## mixed-valence perovskite CsAuBr3
rev-vdW-DF2 results
ΔEf: -0.92 eV per atom

## orthorhombic cesium lead bromide
optB86b-vdW results
remark: it relaxed far from the starting structure
ΔEf: -1.33 eV per atom

## antimony trifluoride (Ama2)
MS2 results
ΔEf: -2.24 eV per atom
experiment: formation enthalpy -216.6 kcal/mol (298 K)

## orthorhombic indium vanadate
revPBE results
ΔEf: -1.94 eV per atom